First-principles data

TiN(001)/m-HfO₂(010)/TiN(001) stack with 7.5 extra O atoms per nm², Ti atom (bonded to 5 N at 2.00 to 2.17 Å; 2.2 Å from the defect's centre; 4.5 Å into the electrode from the electrode's outer plane) at an N vacancy (4.4 Å into the electrode from the electrode's outer plane) in a stack / PBEsol ΔSCF on r2SCAN geometries (remark: atoms' shifts narrowly missed their lab check; one small model of the interface) / Ti 2p3/2 XPS peak position in binding energy (EF = 0, calibrated to one measured peak): 455.44 eV / Ti 2p XPS peak shift on the binding-energy scale, measured from the mean position inside the defect-free electrode: -0.13 eV / initial-state component of the Ti 2p binding-energy shift, referenced to the average peak position inside the electrode in the defect-free structure: -0.19 eV / screening contribution to the Ti 2p binding-energy shift, referenced to the average inside the electrode of the defect-free stack: 0.06 eV
TiSi₂(001) (Strukturbericht C54, clean surface), surface Ti atom (bonded to 7 Si, and to O of the adsorbate; 0.1 Å below the adsorbate-free surface's top heavy atom) beside reacted W(CO)6 (split into C6O5W (on Si and Ti) and O (on Si and Ti)), areal coverage of 0.64 per square nanometer / PBEsol ΔSCF on r2SCAN+rVV10 geometries (remark: its lab check passed, but had no case like this; the thin slab distorts; the surface is metastable, as it has a lower form; its calibration, in a metal, may not carry over; other products may be lower) / Ti 2p3/2 core-level binding energy (CLBE, Fermi-level reference, aligned to one measured peak): 453.81 eV
bare, unpassivated (100) TiN, surface Ti atom (bonded to 5 N, and to N of the adsorbate; 0.2 Å above the adsorbate-free surface's top heavy atom) beside the adsorbed product of the step NH3 → NH2* + H* (NH3 dissociates at a bond to H), areal coverage of 0.86 per square nanometer / RPBE ΔSCF on r2SCAN+rVV10 geometries (remark: its lab check passed, but had no case like this; the program warned about the relaxation's electronic state; its calibration, in a metal, may not carry over; the product may have lower forms) / Ti 2p3/2 core-level binding energy (CLBE, Fermi-level reference, aligned to one measured peak): 455.33 eV
OH-terminated amorphous SiO₂ (4.1 OH nm⁻²), Ti atom (in I2Ti; bonded to 2 I, and to 2 O of the surface) of the adsorbed product of the step O-H* + O-TiI3* → (O)2TiI2* + HI (earlier: TiI4 binds at O-H and loses I as HI), areal coverage of 0.69 per square nanometer / HSE06 ΔSCF on r2SCAN+rVV10 geometries (remark: its lab check passed, but had no case like this; one small patch, and a learned potential made the glass; the surface is metastable, as it has a lower form; its calibration, in a metal, may not carry over; the product may have lower forms; less sure for a transition metal in a compound) / BE(Ti 2p3/2) relative to E_vac of the surface prior to adsorption (single-line experimental calibration): 463.43 eV